First-principles data

- Si dangling bond (back-bonded to two Ge and one O) near the HfO₂/SiO₂/Si₀.₇₅Ge₀.₂₅(001) interface with Si₀.₇₅Ge₀.₂₅ strained to Si, 0.4 Å into the Si0.75Ge0.25 from interface 4, the lower (001) face of Si0.75Ge0.25 against SiO2, total charge 0, reaction: among the atoms of Si-Cl + H2O, a step that breaks Si-Cl and forms Si-O, Hf-Cl and Cl-H: r2SCAN+rVV10 (remark: one path at one site in one model; not checked against measurements) energy of the final configuration relative to an isolated uncharged passivated centre and one H₂O molecule in vacuum -1.09 eV